Simulation summary

triclinic Ag$_2$Au$_4$Pd$_5$ (P$\bar{1}$, triclinic) by r²SCAN → density of states within about 0.4 eV of the Fermi energy 0.569 states/eV per atom
triclinic Na$_4$NiO$_6$Te (P$\bar{1}$, triclinic) by HSE06 → calculated largest eigenvalue gap in the neighborhood of the Fermi level 3.920 eV, calculated HOMO-LUMO gap 3.920 eV, maximum local spin moment 1.736 μ_B